First-principles data

[HSE06] Cr2I2ClBr3, sheet: max. atomic spin moment m_s = 3.100 Bohr magnetons
[PET-OMat-S (machine-learned potential)] orthorhombic Cu8SeS4Te3 (Cmm2) (remark: without LO-TO splitting): highest optical phonon frequency at Γ = 351 cm-1
[PBE] In4GaAs2Bi3 (I-4m2): ρ = 6.317 g cm⁻³, average nearest-neighbor distance ⟨d_NN⟩ = 2.788 angstrom, cell length a = 4.580 angstrom, lattice constant c = 32.72 angstrom, average distance from the Bi site to its 4 nearest neighbors = 2.922 angstrom
[PBEsol] monoclinic TiTaNb5N7 (Cm): mean atomic volume = 10.3 A^3/atom
[PBE] orthorhombic TiTa3NbC5 (Imm2): cell length a = 3.155 angstrom, unit-cell parameter b = 4.444 angstrom, lattice constant c = 15.76 angstrom, ρ = 11.18 g cm⁻³, average nearest-neighbor distance ⟨d_NN⟩ = 2.213 angstrom, d_min(Ta–first shell) = 2.210 angstrom
[PBE] monoclinic ZrWMo2N4 (P2/m), +1.5% axial strain in the [010] direction: calculated E_g = 0.00 eV
[LDA] AlBN2 (P3m1), -2% biaxial strain in the (0001) plane: CBM effective mass = 0.49 m₀
[PBEsol] AlB2-type scandium diboride, [11-20] axis strained by +2%, remaining dimensions unchanged: electronic density of states near the Fermi level (within about 0.2 eV) = 0.307 states/eV per atom, Fermi-surface average of v_F = 6.009 10⁵ m/s, elastic strain energy = 6.032 meV atom⁻¹, axial stress under uniaxial loading (tensile positive) = 9.849 GPa